Computed values

PBEsol+SOC gives a Rb2LiTiCl6(10-10) slab (P-3m1) (film 6.0 angstroms in thickness) (remark: doubtful: it includes the strain energy of another functional's geometry) a surface energy per unit area of 0.11 J/m^2.

v2-sregTM gives AlMoCN (P3m1) a DOS within ~0.4 eV of EF of 0.405 states/eV per atom.

HSE06 predicts that a neutral Si monovacancy (V_Si) in ordered Sn0.25Ge0.625Si0.125 (Cm) (32-atom host supercell, chemical potentials taken from the elemental phases) (remark: doubtful: it includes the strain energy of another functional's geometry) has a formation energy of 1.89 eV.

PET-OMat-S (machine-learned potential) gives an Au-on-Pt substitution (Au_Pt) in SrPtH4 (Immm) (1 of 6 replaced) an energy of substitution of 1.38 eV.

r²SCAN predicts that HfZr5Ga2O2 (Amm2) has an atomic volume of 16.8 Å3/atom.

PBEsol gives ordered Hf0.8Zr0.2C (I4/mmm) a wavenumber of the lowest-lying optical phonon at the Brillouin zone centre (negative if imaginary) of 94.65 cm^-1.

r²SCAN predicts that Zn4P6N12Se (I-43m) has a cell parameter a of 8.225 Å. As measured, Zn4P6N12Se (I-43m) has a = 8.239 Å (cubic).

r²SCAN gives a CaNi2O5(100) slab (Pmmn) (film 5.4 angstroms in thickness) an IP of 4.51 eV.

PBEsol predicts that Hf4AuS8 (F-43m) has a DOS within ~0.4 eV of EF of 0.287 states/eV per atom, a modulus of rigidity (Hill average) of 24.65 GPa, a Young's modulus (Voigt–Reuss–Hill average) of 66.25 GPa, an elastic stiffness coefficient c11 of 92.61 GPa, an elastic stiffness coefficient c12 of 59.65 GPa and an elastic stiffness coefficient c44 of 32.30 GPa.

HSE06 predicts that an Y2PTe(11-20) slab (R-3m) (film 6.1 angstroms in thickness) (remark: doubtful) has a DOS within ~0.2 eV of EF of 0.279 states/eV per atom.

HSE06 predicts that an ordered Ba0.25Ca0.75Se(110) slab (P4/mmm) (film 9.2 angstroms in thickness) has a calculated direct gap Eg,dir of 2.995 eV.

SG4 gives TiW2AgAl5 (Fmm2) a DOS within ~0.2 eV of EF of 0.748 states/eV per atom.

r²SCAN gives Sc substituting for Ca in CaLaCd2 (Fm-3m) (12.5% Sc) a cell parameter a of 7.715 Å, a ⟨d⟩ from the doped site to its 8 NNs of 3.221 Å and a volumetric strain based on volume per atom of -1.355 %.

SevenNet-0 (machine-learned potential) gives Pt8In (I4/mmm) an atomic volume of 16.2 Å3/atom.

r²SCAN predicts that the (010) surface of NbP2 (C2/m) (6.5 Å film) (remark: doubtful) has an electron work function of 4.60 eV.

HSE06 gives a MgSc3Ru2(110) slab (P4/mmm) (film 4.5 angstroms in thickness) (remark: doubtful: it includes the strain energy of another functional's geometry) a surface energy per unit area of 1.66 J/m^2.

optPBE-vdW gives the (010) surface of NiCo2Se4 (C2/m) (5.3 Å film) an electron work function of 5.24 eV.

HSE06 predicts that Nb2MoCN2 (P3m1) has a DOS within ~0.4 eV of EF of 0.122 states/eV per atom.

r²SCAN predicts that Zr2Ti2PdAu (I-4m2) has a DOS within ~0.4 eV of EF of 0.688 states/eV per atom, a modulus of rigidity (Hill average) of 38.92 GPa, a Young's modulus (Voigt–Reuss–Hill average) of 106.5 GPa, an energy of mixing ΔE_mix (reference states: Zr4PdAu and Ti4PdAu, both in space group P4/mmm) of 39.49 meV per atom, a νH of 0.368 and a polycrystalline longitudinal sound velocity of 4.642 km s⁻¹.

HSE06 predicts that YSc2GaC (P4/mmm) has an elastic stiffness coefficient c33 of 231.4 GPa, an elastic stiffness coefficient c44 of 75.05 GPa, a νH of 0.163, a polycrystalline longitudinal sound velocity of 6.967 km s⁻¹, a transverse acoustic velocity vT in polycrystalline form of 4.423 km s⁻¹ and a Debye temperature ΘD from the average sound velocity of 538.1 K.

PBEsol gives a thin film exposing the (010) face of Sr3Al2Ge2 (thickness of about 7 Å, with substitution of the outermost Al by Sn) an average nearest-neighbor distance of 2.874 Å, a thickness t measured between outermost atomic centres of 6.232 Å and a nearest-neighbor distance between a substituted site and the rest of the film of 2.651 Å.

r²SCAN gives a Cs2VF4(100) slab (I4/mmm) (film 4.2 angstroms in thickness) (remark: not the ground state) an IP of 1.42 eV.

TM gives Zr3GeN (Cmcm) a DOS within ~0.4 eV of EF of 0.466 states/eV per atom.

AM05 gives the (10-10) surface of MgPb3S2Se2 (R-3m) (4.7 Å film) (remark: doubtful: it includes the strain energy of another functional's geometry) a surface energy per unit area of 0.26 J/m^2.

BEEF-vdW predicts that neutral antisite Ni on the Cu sublattice (Ni_Cu) (next to 6 Cu and 6 Ni) in Ni2Cu7 (P-31m) (simulation box of 27 atoms) has a DOS within ~0.4 eV of EF of 0.599 states/eV per atom.

HSE06 predicts that a Cu2GeS2Se(010) slab (Imm2) (film 5.6 angstroms in thickness) has an IP of 5.55 eV.

MS0 predicts that Ga3AlNAs3 (Pmm2) has a calculated energy band gap of 0.00 eV.

SevenNet-0 (machine-learned potential) predicts that ordered Hf0.75Ti0.25P (P3m1) has a modulus of rigidity (Hill average) of 56.51 GPa, a Young's modulus (Voigt–Reuss–Hill average) of 147.3 GPa, an elastic stiffness coefficient c11 of 169.4 GPa, an elastic stiffness coefficient c12 of 83.53 GPa, an elastic stiffness coefficient c13 of 108.2 GPa and an elastic stiffness coefficient c33 of 198.5 GPa.

mBEEF predicts that neutral interstitial H (H_i) in La2Ir4ZnGe3 (P-4m2) (30-atom host supercell, chemical potentials taken from the elemental phases) (remark: doubtful: it includes the strain energy of another functional's geometry) has a formation energy of 0.23 eV.

r²SCAN predicts that Ta5MoC5 (P1) has a mass per unit volume of 13.51 g/cm^3, an average nearest-neighbor distance of 2.144 Å, a cell parameter a of 5.400 Å, a b of 5.416 Å, a unit cell dimension c of 5.441 Å and an average nearest-neighbor distance around Mo (CN = 5) of 2.213 Å.

PET-OMAD-S (machine-learned potential) gives a neutral Sn monovacancy (V_Sn) in Sc4Ru2GaSn (R-3m) (32-atom host supercell, chemical potentials taken from the elemental phases) a formation energy of 1.55 eV.

HISS gives Ba2PtGa (R3m) a DOS within ~0.2 eV of EF of 0.896 states/eV per atom.